{"compound": "IrSbP", "space_group": "P21/c", "system": "-1.5% biaxial strain in the (001) plane", "method": "PBEsol", "energy relative to the unstrained cell [meV/atom]": 10.08, "mean in-plane stress, positive in tension [GPa]": -5.978}
{"compound": "Pb3S2I2", "space_group": "C2/m, No. 12", "method": "PET-MAD-S 1.6 (machine-learned potential)", "shear modulus (Hill average) [GPa]": 9.10, "Young's modulus (Hill average) [GPa]": 23.53, "Poisson's ratio (Hill average)": 0.292, "longitudinal speed of sound in a polycrystal [km/s]": 2.233, "transverse speed of sound in a polycrystal [km/s]": 1.209, "elastic Debye temperature [K]": 121.9}
{"compound": "MoIrCuAl3", "space_group": "P2/m, No. 10", "method": "PBEsol", "bulk modulus [GPa]": 128}
{"compound": "Li2HfBr6", "space_group": "R-3", "method": "r2SCAN", "remark": "doubtful", "mean electron effective mass [m_e]": 2.27}